DFT results

| Compound | Space group | System | Method | Result |
|---|---|---|---|---|
| TaPtS4 | P2/m | at 1 GPa | PBE+D3(BJ) | DOS near E_F (about ±0.2 eV) 0.580 states/eV per atom |
| cubic VN | - | - | DFT (PBE) | DOS near E_F (about ±0.2 eV) 0.861 states/eV per atom; Fermi velocity averaged over the Fermi surface 4.359 10⁵ m/s |
| rock-salt TiN | Fm-3m, #225 | - | DFT (PBEsol) | DOS near E_F (about ±0.2 eV) 0.403 states/eV per atom; Fermi velocity averaged over the Fermi surface 7.316 10⁵ m/s |
| Zn2N | R-3m, #166 | - | PBE+D3(BJ) | DOS near E_F (about ±0.2 eV) 0.274 states/eV per atom; Fermi velocity averaged over the Fermi surface 6.926 10⁵ m/s |
| NiPtGeSi | Pm, #6 | - | r2SCAN meta-GGA | DOS near E_F (about ±0.2 eV) 0.235 states/eV per atom |
| Y2Au2MgSn | P3m1 | - | SCAN | DOS near E_F (about ±0.2 eV) 0.676 states/eV per atom |
| SnHgLu | F-43m, #216 | - | optB88-vdW | DOS near E_F (about ±0.2 eV) 0.625 states/eV per atom; Fermi velocity averaged over the Fermi surface 5.864 10⁵ m/s |
| BiBa4Sb | I4mm, #107 | (001) biaxial strain, ε = -0.8% | DFT-LDA | DOS near E_F (about ±0.2 eV) 0.621 states/eV per atom; strain-induced change in total energy 0.755 meV per atom; mean in-plane stress (negative in compression) -0.443 GPa |